{"compound": "rutile germania", "system": "vanadium interstitial migration, path: the lowest for long-range travel along one line, charge +3", "method": "hybrid DFT (HSE06)", "remark": "the supercell may bias an open shell's anisotropy; not checked against measurements", "minimum eigenvalue of ΔPij = Pij(saddle) − ⟨Pij(ground state)⟩, averaged over orientations, P being the elastic dipole tensor (positive for expansion) [eV]": -0.6, "ΔP2 (ΔP1 ≤ ΔP2 ≤ ΔP3), principal values of the saddle-point elastic dipole minus the orientation-averaged ground-state dipole, positive = expansive [eV]": 2.5, "highest principal value of the activation elastic dipole tensor (saddle point minus orientation-averaged ground state, positive for expansion) [eV]": 2.5}
{"compound": "anatase titania", "space_group": "I4_1/amd", "system": "Fe_Ti defect, total magnetic moment 4 μB for q = +2 and 3 μB for q = +1", "method": "DFT (r2SCAN)", "remark": "the same atoms are lower as another defect; the spin is unsure; from an extrapolated curve; such values missed their lab check", "relaxation energy in charge state +2, from the equilibrium geometry of charge state +1 [eV]": 0.63, "mean number of phonons emitted (Huang–Rhys factor) on relaxing in charge state +2 from the charge +1 geometry": 14}